DFT results

Compound & Symmetry & System & Functional & Outward relaxation perpendicular to the vicinal surface relative to the bulk-terminated position [angstrom] & Average relative bond-length change Δd/d$_{bulk}$ [%] & ε$_d$ − E$_F$ (occupied states only) [eV] \\
\hline
Ru & No. 194 & kink along the alternating A/B close-packed steps between (0001) terraces, unreconstructed, from vicinal (-1 4 -3 25), kink spacing 9.4 Å, terrace width 8.3 Å, averaged over A and B steps and over Ru atoms with coordination number 6 (cutoff 3.15 Å) & PBEsol & -0.17 & -3.2 & -2.45 \\